First-principles data

[GGA-PBEsol] C3SiTa8 (space group P-3m1, no. 164): v_t (polycrystal) = 2.690 km s⁻¹, Debye temperature derived from elastic moduli = 366.6 K
[GGA-PBEsol] BeO (space group P6_3/m, no. 176): v_t (polycrystal) = 6.216 km s⁻¹, Debye temperature derived from elastic moduli = 1022 K; vs measured: BeO (P63mc): Debye temperature 1173 K; BeO (wurtzite, P63mc): transverse speed of sound 7.279 km/s (298 K, Hill average of single-crystal elastic constants, ultrasonic pulse)
[GGA-PBEsol] Mn3Co4Ge (space group I4/mmm): v_t (polycrystal) = 3.539 km s⁻¹, Debye temperature derived from elastic moduli = 525.4 K
[GGA-PBEsol] AsNaO6Ti2 (space group C2/m, no. 12): v_t (polycrystal) = 3.561 km s⁻¹, Debye temperature derived from elastic moduli = 497.5 K